Simulation summary

Compound	Space group	Theory	Result
La2CoGa	P2_1/m	r2SCAN meta-GGA	occupation n_5d per La atom 2.3; band center ε_5d − E_F of occupied La states -1.57 eV; occupation n_4f per La atom 0.2; band center ε_4f − E_F of occupied La states -1.19 eV; occupation n_3d per Co atom 7.8; band center ε_3d − E_F of occupied Co states -2.00 eV
Y2Pt4CuAl3	P-4m2	r2SCAN meta-GGA	occupation n_4d per Y atom 2.0; band center ε_4d − E_F of occupied Y states -2.88 eV; occupation n_5d per Pt atom 9.0; band center ε_5d − E_F of occupied Pt states -4.02 eV; occupation n_3d per Cu atom 9.7; band center ε_3d − E_F of occupied Cu states -2.92 eV
LiRuAs	P4/nmm	r2SCAN meta-GGA	occupation n_4d per Ru atom 7.5; band center ε_4d − E_F of occupied Ru states -2.41 eV; occupation n_4s per As atom 1.6; band center ε_4s − E_F of occupied As states -11.68 eV; occupation n_4p per As atom 3.7; band center ε_4p − E_F of occupied As states -3.91 eV
C24H22Mn3N28	C2	r²SCAN+rVV10	occupation n_1s per H atom 0.6; centre of gravity of the occupied H 1s states with respect to the top of the valence band -7.56 eV
Y3ZnAl2	P4/mmm	r2SCAN meta-GGA	occupation n_4d per Y atom 2.3; band center ε_4d − E_F of occupied Y states -1.90 eV; occupation n_3d per Zn atom 9.9; band center ε_3d − E_F of occupied Zn states -7.25 eV; occupation n_3p per Al atom 2.3; band center ε_3p − E_F of occupied Al states -2.03 eV
GeSiTe3	P-31m	r²SCAN+rVV10	occupation n_4s per Ge atom 1.8; band center ε_4s − E_F of occupied Ge states -7.54 eV; occupation n_4p per Ge atom 2.3; occupation n_3p per Si atom 2.6; occupation n_5s per Te atom 1.8; band center ε_5s − E_F of occupied Te states -10.97 eV
Ba4Ge5Si2	P2/m	r2SCAN meta-GGA	occupation n_3p per Si atom 3.2; band center ε_3p − E_F of occupied Si states -3.55 eV
Y2Sc2Sn2O	I4/mmm	r2SCAN meta-GGA	occupation n_5p per Sn atom 3.3; band center ε_5p − E_F of occupied Sn states -2.47 eV; occupation n_2p per O atom 5.0; band center ε_2p − E_F of occupied O states -6.38 eV